Calculated properties

Formula & Symmetry & Case & Theory & Remark & Surface energy γ [J m⁻²] \\
\hline
orthorhombic Sn2PtPd2 & Cmc21, no. 36 & (100)-oriented surface, 8.6 Å slab & r2SCAN+D3(BJ)-ATM & - & 1.43 \\
cubic InCu2Mg & Fm-3m, no. 225 & (110)-oriented surface, 8.9 Å slab & DFT-HSE06 & doubtful: it includes the strain energy of another functional's geometry & 0.89 \\
orthorhombic chromium diarsenide & Cmc21, no. 36 & (110)-oriented surface, 8.8 Å slab & BLYP & doubtful: it includes the strain energy of another functional's geometry & 0.57 \\
tetragonal AgLaMgCa & P4mm, no. 99 & (110)-oriented surface, 10.6 Å slab & DFT-PBEsol & - & 0.79 \\